Computed values

amorphous Hf2Si2O5N2 network, reaction Si-O + HCl → Si-Cl + H-O of one molecule with one Si-O bond, mean over 3 typical bonds; rev-vdW-DF2 on r²SCAN+rVV10 geometries (remark: the same calculation in r2SCAN+rVV10 missed its lab check on reaction energies; a learned potential made the glass; the search is unsure in glasses with a metal; many such bonds gave no path; at some sites the attacked bond doesn't fully break); ΔE_rxn (vs. free molecule + empty glass, negative = favourable): 2.11 eV
SiO2(101) (α-cristobalite, 4.9 single silanols/nm²), band of the C-H stretch of CH bonded to two O (one mode per cell) at the reacting site after the step O-Ru(C5H5)* + HCOOH → O-Ru(O2CH)* + CpH (earlier: RuCp2 binds at O-H and loses Cp as CpH), 1.6 nm² cell; rev-vdW-DF2 (remark: such values missed their lab check in r2SCAN+rVV10; the product may have lower forms); harmonic wavenumber: 3016 cm-1
pristine GaN (10-10) facet, surface N atom (bonded to H and 3 Ga; level with the adsorbate-free surface's top heavy atom) beside reacted iPrOH (split into C3H7O (on Ga) and H (on N)), coverage 1.01 per nm²; r²SCAN on r²SCAN+rVV10 geometries (remark: other products may be lower); ground-state partial charge on N from Bader analysis: -1.51 e; atoms-in-molecules (AIM) charge on N with the core vacancy present and its charge counted: -1.33 e
cubic nickel monoaluminide in Pm-3m, no. 221, B randomly substituted for Al, 11.8 per 100 lattice sites, or 24% of the Al sites; PBEsol (remark: the lattice partly rebuilt itself on relaxing; not fully relaxed); crystal density: 6.16 g/cm^3; volume dilatation referred to a perfect lattice of as many sites (uncertain by no less than 0.5 percentage points): -5.7 %
amorphous In-Zn oxide (In:Zn = 2:1), O atom (bonded to 3 In and 1 Zn; 2.68 Å from the defect) at an O vacancy (charge +2; the missing O was bonded to 4 In; nearest metals In at 2.4 Å, In at 2.5 Å, In at 2.5 Å, In at 2.7 Å and Zn at 3.5 Å); HSE06 on r²SCAN geometries (remark: such values missed their lab check; a learned potential made the glass); ¹⁷O NMR quadrupolar coupling parameter C_Q: 3.72 MHz
Si-F acid hydrolysis of Si(SiH3)3-F with H3O⁺ (halogen-etched Si cluster model, aqueous), 6 further explicit waters, etchant at 1 mol/L, direct path with no adduct; ωB97M-V/SMD//B3LYP-D4 (remark: this method missed its lab check; probably too high, as the hydronium must stay beside the bond); Eel(reactant complex) − Eel(separated reactants): -31.1 kJ mol⁻¹; ΔEel of the TS relative to the separated reactants, concerted Si-O formation, Si-F breaking and 2 H transfers: 13.4 kJ mol⁻¹; electronic energy ΔE of the product complex referenced to the free reactants: -7.8 kJ mol⁻¹
Ge(100)-(2×1):H with one H per dimer atom, etch step (*Ge)2(*GeH)GeCl + HF(g) → (*Ge)2GeClF + *GeH2 (HF breaking the Ge-Ge dimer bond), 1.28 nm² cell; transition-state theory on r²SCAN+rVV10 (remark: this method missed its lab check on barriers); log10 of the reaction rate per free site in s⁻¹ from the gas phase at 1 Torr and 25 °C: -15.1; log10 of the reaction rate per free site in s⁻¹ from the gas phase at 1 Torr and 250 °C: -7.2; log10 of the reaction rate per free site in s⁻¹ from the gas phase at 1 Torr and 600 °C: -2.9; log10 k (k in s⁻¹, reaction from the adsorbed state, 25 °C): -11.7; log10 k (k in s⁻¹, reaction from the adsorbed state, 250 °C): -1.3; log10 k (k in s⁻¹, reaction from the adsorbed state, 600 °C): 4.2
reaction MoI4(g) + 10/3 SiH3CH3(g) → MoSi2(s) + 4/3 SiI3CH3(g) + 4 H2(g) + 2 CH4(g); CCSD(T) with measured sublimation enthalpies and rev-vdW-DF2's formation energy of the solid; enthalpy of reaction at 298 K: -5.19 eV